Calculated properties

At the r2SCAN+D3(BJ) level, C5H5NO3S [P21/c] (under 6 GPa) shows an average electron effective mass of 1.60 mₑ.

At the SCAN level, Li2MnCl4 [I-4] (remark: doubtful) shows an average electron effective mass of 6.83 mₑ.

According to HSE06 hybrid DFT, Cs2ScI5 [P4/mmm] (uniaxial strain ε = -1.5% along [001]) (remark: doubtful) has an average electron effective mass of 2.24 mₑ.

At the DFT (PBEsol) level, Tl4AsP3S8Se8 [C2] (remark: doubtful) shows an average electron effective mass of 0.17 mₑ.

According to HSE06 hybrid DFT, KTlO [C2/m] has an average electron effective mass of 0.39 mₑ.

At the r2SCAN meta-GGA level, MgBeMn2Te4 [Cm] shows an average electron effective mass of 2.13 mₑ.

At the HSE06+D3 level, C14H12N2O4 [P-1] ((001) plane strained biaxially by +0.8%) (remark: doubtful: the cell may not be fully relaxed) shows an average electron effective mass of 2.60 mₑ.

At the r2SCAN+D3(BJ)-ATM level, CIn4Cl6O [R3m] (under 1 GPa) (remark: doubtful) shows an average electron effective mass of 0.54 mₑ.

At the r2SCAN+rVV10 level, Ta4Os2NiPdSn4 [I-4] shows an average electron effective mass of 0.67 mₑ.

At the rVV10 level, SnS [P21/m] shows an average electron effective mass of 0.24 mₑ. Measurements on SnS (orthorhombic, Pnma) find an electron mass of 0.45 m_e (density-of-states).

According to vdW-DF-cx, Sr2NH [Fd-3m] has an average electron effective mass of 0.62 mₑ.

At the r2SCAN+D3(BJ) level, TlGaCl6 [C2] shows an average electron effective mass of 0.90 mₑ.

According to rSCAN, Ag3AlGa2S6 [P31c] has an average electron effective mass of 0.38 mₑ.

At the r2SCAN+D3(BJ) level, C9H6CrO3 [P21/m] (under 2 GPa) shows an average electron effective mass of 2.22 mₑ.

According to r2SCAN meta-GGA, TiMoNbO6 [P-31c] (remark: not the ground state) has an average electron effective mass of 0.70 mₑ.

At the SCAN level, K2CaPbBr6 [Fm-3m] shows an average electron effective mass of 0.46 mₑ.